Simulation summary

Au5SiP [P4/mmm] / HSE06 hybrid DFT / atomic volume: 17.7 Å^3/atom
InVF3 [Pm-3m], -1% biaxial strain in the (111) plane / r2SCAN meta-GGA / atomic volume: 14.5 Å^3/atom
Mo3VTi4C4 [R3m] / BEEF-vdW / atomic volume: 12.6 Å^3/atom
Ti2ZrC [Cmmm] / HSE06 hybrid DFT / atomic volume: 15.8 Å^3/atom
MgCa7Si4 [P-43m] / r2SCAN meta-GGA / atomic volume: 29.5 Å^3/atom
La4C4S3O [Cm] / MACE-MPA-0+D3(BJ) (machine-learned potential) / atomic volume: 21.0 Å^3/atom
MgLu3O [Pmmm] / DFT (PBEsol) / atomic volume: 20.6 Å^3/atom
MgCdGe2P3As [P1] / DFT (PBEsol) / atomic volume: 22.7 Å^3/atom